Simulation summary

Co2NiMg2Se5 [P-4m2] was studied in r²SCAN, where its strain ε of the best symmetry-retaining coincidence lattice with Fe(001) equals 0.2 %, its minimum coincidence cell area A_min on Fe(001) (misfit ≤ 2%) equals 16 Å² and its lattice mismatch strain with Fe(001) at the best simple match equals 0.2 %.
La2Cu3Ni2O8 [I4/mmm] was studied in r²SCAN, where its strain ε of the best symmetry-retaining coincidence lattice with Fe(001) equals 0.4 %, its minimum coincidence cell area A_min on Fe(001) (misfit ≤ 2%) equals 16 Å², its lattice mismatch strain with Fe(001) for the best simple match that retains symmetry equals 0.4 % and its lattice mismatch strain with Fe(001) at the best simple match equals 0.4 %.
FeBaO2F [P4/mmm] was studied in r²SCAN, where its strain ε of the best symmetry-retaining coincidence lattice with Fe(001) equals 1.9 %, its minimum coincidence cell area A_min on Fe(001) (misfit ≤ 2%) equals 16 Å², its lattice mismatch strain with Fe(001) for the best simple match that retains symmetry equals 1.9 % and its lattice mismatch strain with Fe(001) at the best simple match equals 1.9 %.
FeCsF4 [P4/mmm] was studied in r2SCAN+U, where its strain ε of the best symmetry-retaining coincidence lattice with Fe(001) equals 2.7 %.
Within r²SCAN, MnThSiO [P4/nmm] is found to have a strain ε of the best symmetry-retaining coincidence lattice with Fe(001) of 1.3 %, a minimum coincidence cell area A_min on Fe(001) (misfit ≤ 2%) of 16 Å², a lattice mismatch strain with Fe(001) for the best simple match that retains symmetry of 1.3 % and a lattice mismatch strain with Fe(001) at the best simple match of 1.3 %.
Sr2TcO4 [I4/mmm] was studied in r²SCAN, where its strain ε of the best symmetry-retaining coincidence lattice with Fe(001) equals 3.3 %, its minimum coincidence cell area A_min on Fe(001) (misfit ≤ 2%) equals 140 Å², its lattice mismatch strain with Fe(001) for the best simple match that retains symmetry equals 3.3 % and its lattice mismatch strain with Fe(001) at the best simple match equals 3.3 %.
BaFe2As2 [I4/mmm] was studied in r²SCAN, where its strain ε of the best symmetry-retaining coincidence lattice with Fe(001) equals 0.4 %, its minimum coincidence cell area A_min on Fe(001) (misfit ≤ 2%) equals 16 Å² and its lattice mismatch strain with Fe(001) at the best simple match equals 0.4 %.
Fe2Co5Li3Se10 [P-4m2] was studied in r²SCAN, where its strain ε of the best symmetry-retaining coincidence lattice with Fe(001) equals 4.1 %, its minimum coincidence cell area A_min on Fe(001) (misfit ≤ 2%) equals 74 Å² and its lattice mismatch strain with Fe(001) at the best simple match equals 4.1 %.
Within r²SCAN, KCoO2 [P4/nmm] is found to have a strain ε of the best symmetry-retaining coincidence lattice with Fe(001) of 7.0 %, a minimum coincidence cell area A_min on Fe(001) (misfit ≤ 2%) of 74 Å², a lattice mismatch strain with Fe(001) for the best simple match that retains symmetry of 7.0 % and a lattice mismatch strain with Fe(001) at the best simple match of 7.0 %.
Within r²SCAN, cubic perovskite FeBaO3 is found to have a strain ε of the best symmetry-retaining coincidence lattice with Fe(001) of 2.9 %, a minimum coincidence cell area A_min on Fe(001) (misfit ≤ 2%) of 140 Å² and a lattice mismatch strain with Fe(001) at the best simple match of 2.9 %.
Within r²SCAN, MnCoSe2 [I-42d] is found to have a strain ε of the best symmetry-retaining coincidence lattice with Fe(001) of 0.9 %, a minimum coincidence cell area A_min on Fe(001) (misfit ≤ 2%) of 33 Å², a lattice mismatch strain with Fe(001) for the best simple match that retains symmetry of 0.9 % and a lattice mismatch strain with Fe(001) at the best simple match of 0.9 %.
CoBaO2 [I-42d] was studied in r²SCAN, where its strain ε of the best symmetry-retaining coincidence lattice with Fe(001) equals 4.1 %, its minimum coincidence cell area A_min on Fe(001) (misfit ≤ 2%) equals 74 Å², its lattice mismatch strain with Fe(001) for the best simple match that retains symmetry equals 4.1 % and its lattice mismatch strain with Fe(001) at the best simple match equals 4.1 %.